Sb4Sn3Y in Pm-3m, #221 was studied in DFT-PBEsol (remark: doubtful: the cell and its end members may not have kept one structure), where its energy of mixing from SnSb and YSb in the Fm-3m structure equals 97.99 meV/atom.